Computed values

Task: estimate the PBEsol on HSE06 geometries result for C on Si's site next to O on C's site in 4H-SiC (P63mc) (4H polytype, charge +1, spin 1/2, on the hexagonal site of C and the quasi-cubic site of Si, about Cs symmetry, nucleus: Si with 4 C at 1.88 to 1.93 Å, 3.04 Å from the atom with the most spin, mean of 2 alike) (remark: the isotropic part lacks core polarization).
Answer: isotropic hyperfine constant a(²⁹Si) -26.8 MHz and anisotropic ²⁹Si hyperfine constant b (A∥ = a + 2b) -2.01 MHz